DFT results

1. In2O3: In2O3 with 4 O added, in charge state −2, structure 5d70bd: PBEsol energy difference ΔE with respect to the starting configuration -0.16 eV
2. tetragonal NaLiMoO4 [No. 91], element: Li: r2SCAN, harmonic lowest Γ-point optical phonon frequency (r2SCAN, negative if imaginary) 68 1/cm, max. phonon frequency at q = 0 (r2SCAN, without NAC) 909 1/cm, softest cell-doubling zone-boundary phonon in r2SCAN (imaginary frequencies given as negative) 49 1/cm, largest-magnitude imaginary frequency in the r2SCAN phonon spectrum (shown as negative, 0 if none) 0 1/cm, highest r2SCAN phonon frequency 922 1/cm, r²SCAN mean phonon frequency 360 1/cm
3. Cu3Au-type PaIr3: PBE magnetic moment 0.00 μB/atom
4. tetragonal MgAs4 [No. 92]: r2SCAN calculated energy gap 1.15 eV
5. tetragonal ZrSiS [No. 129], (001) surface: r2SCAN+rVV10 E_surf 0.58 J m⁻²
6. orthorhombic CuPdO2 [No. 47], (100) surface: r2SCAN work function 5.68 eV
7. rhombohedral KLaCdTe3 [No. 160], H in an interstitial position: r2SCAN+rVV10, against HSE06's band edges donor energy level below the bottom of the conduction band 1.25 eV, E_A − E_V 0.86 eV, distance of the deepest charge transition level from the closer band edge 0.86 eV
8. tetragonal CdZnSnF6 [No. 113]: r2SCAN V/N 14.4 Å³ per atom
9. B-type NiSi2 contact to 2.5 × 10²⁰ cm⁻³ doped Si with 1/3 monolayer of Ge in atomic plane 1: PBEsol work of separation per unit area 2.55 J m⁻², Fermi-level penetration into the slab's own bands 0.00 eV
10. crystal of GaAs with zinc doping of 10^19 per cm³, thermally annealed at 450 °C following 850 °C growth at anion share 0.5 under hydrogen at 10^−1 bar: HSE (33% exact exchange) defect energies with PBEsol corrections in mass action log₁₀ of the valence-band hole concentration in cm⁻³ 19.00
11. orthorhombic Ba4Ag3F11 [No. 71]: r2SCAN+rVV10 calculated direct band gap 2.43 eV
12. orthorhombic LaThNi2Cu2 [No. 44]: r2SCAN magnetic moment 0.00 μB/atom